At the scalar-relativistic r²SCAN level, a pair of neutral Na and Rb atoms in vacuum (lowest electronic state found, spin-unrestricted) shows a N↑ − N↓ at 3 Å separation of 0.00.
According to DFT-HSE06, the V_{Hf} defect in monoclinic hafnia (space group P2_1/c) (net spin 0 μB at charge -2 and 1 μB at charge -3, in a metastable form at charge -3) (remark: one charge is never the lowest (negative U); the carrier changes its orbital on the way; one vibration describes it poorly; the host also self-traps holes; from an extrapolated curve; such barriers missed their lab check, and real ones can be far lower) has a height of the crossing point above the initial-state minimum in the configuration coordinate diagram, hole capture at q = -3 of 0.32 eV and a ΔEb for h⁺ capture (Marcus), initial charge state -3 of 0.09 eV.
According to harmonic transition-state theory on optB88-vdW//rev-vdW-DF2, the reaction BH3* → BH2* + H* on Ru(0001) precovered with 5.9 Cl per nm² (1.02 nm² cell) (remark: the same calculation in rev-vdW-DF2 missed its lab check on clean surfaces' barriers; any barrier to entering the layer is left out) has a log10(reaction probability per collision from the gas) at 300 °C, site blocking by the layer ignored of 0.0.
According to DFT-HSE06, the Zr_{Ga} defect in gallium(III) phosphide (GaP) (remark: this method missed its lab check on levels) has a zero-phonon line for hole capture in charge state 0 of 1.30 eV, an E_rel (h⁺ capture at q = 0) of 0.12 eV, a vertical emission energy for radiative hole capture by the 0 state of 1.19 eV and an emission linewidth at 300 K for hole capture by the 0 charge state of 0.18 eV.
According to TASK on r²SCAN geometries, InAs (F-43m) with Ge replacing 1.56% of the In atoms (2.8×10²⁰ cm⁻³) (periodic array of neutral dopants, at the undoped r2SCAN+rVV10 lattice, no spin-orbit coupling) (remark: the same calculation in HSE06 missed its lab check) has a theoretical band gap change of the undoped host at the same electron concentration in a jellium background of -0.011 eV.
According to RPBE//r²SCAN+rVV10, the etch step (*Si)GeH(OH)2 + HCl(g) → *SiH + GeHCl(OH)2(g) (HCl breaking the last Ge-Si back bond) on hydrogen-terminated silicon (111) with one Si-H bond per top-layer atom (1.15 nm² cell) (remark: not checked against measurements) has an adsorption energy E_ads before reaction (negative = exothermic) of -0.08 eV, a reaction energy from separated reactants to separated products of -0.59 eV, an energy of reaction from infinitely separated reactants to surface-bound products prior to desorption of -0.45 eV and a desorption energy of the gas-phase product of -0.15 eV.
At the PBE0-D3(BJ)//ωB97X-D3(BJ) level, the gas-phase abstraction BBr3 + H → BBr2 + HBr shows a 298 K reaction enthalpy of 52.6 kJ/mol.
According to RPBE//r²SCAN+rVV10, the reaction HexSH → C6H13S* + H* (by S-H scission; HexSH = hexanethiol) on bare copper(111) (0.88 nm² cell) (remark: not checked against measurements) has an energy change from isolated reactants to adsorbed products, surface annealed of -0.03 eV.